First-principles data

PBEsol+D3 run on triclinic Cd3Hg3SeTe5 (P1), neutral V_Hg center (next to 4 Te), 24-atom cell, from the pure elements finished: E_form = 1.52 eV
r²SCAN+D3(BJ)-ATM run on monoclinic Ga3AlN3P (Pm), Si_Ga center (site 1 of 3), 1 in 12 finished: substitution energy E_sub = 0.67 eV
hybrid DFT (HSE06) run on Mg5Ga4Al4 (I4/m), (100) surface, 7.7 Å film finished: WF = 3.79 eV
DFT (PBEsol) run on VMo2, (010)-oriented slab, about 11 Å thick ({110} on the underlying cubic axes), with Cr for the outermost V finished: average distance from each atom to its closest neighbor = 2.530 angstrom, height difference Δz between the highest and lowest atoms = 8.580 angstrom, nearest-neighbor distance between a substituted site and the rest of the film = 2.429 angstrom
DFT (r2SCAN) run on Sr2Ir4ZnSn3 (P-4m2), neutral Sr vacancy, 30-atom cell finished: DOS within ~0.4 eV of EF = 0.386 states/eV per atom
r²SCAN+SOC run on GaGeSb (P-3m1), As substituting for Ge, 1 in 8 finished: DOS within ~0.4 eV of EF = 0.130 states/eV per atom
DFT (r2SCAN) run on Mg2Cd2S3Te (Cmmm), neutral S vacancy (next to 2 Cd and 4 Mg), 32-atom cell, from the pure elements (remark: doubtful: it includes the strain energy of another functional's geometry) finished: E_form = 3.27 eV
DFT (r2SCAN) run on hR24-tungsten triboride, vanadium atom occupying a tungsten lattice site, 12.5% V finished: DOS within ~0.4 eV of EF = 0.092 states/eV per atom
hybrid DFT (HSE06) run on orthorhombic Si8C7Ge (Pmm2) finished: DOS within ~0.4 eV of EF = 0.057 states/eV per atom
DFT (r2SCAN) run on Sc5SbTe5 (P-1), neutral Te-on-Sc antisite (site 2 of 3), 33-atom cell, from the pure elements finished: E_form = 3.22 eV
vdW-DF-cx run on Ta3W2Mo (P4/mmm), (110) surface, 6.8 Å film finished: WF = 4.54 eV
r²SCAN+rVV10 run on hexagonal Li2IrSi3 (P6_3/mmc), neutral Si_Li center, 36-atom cell finished: DOS within ~0.4 eV of EF = 0.180 states/eV per atom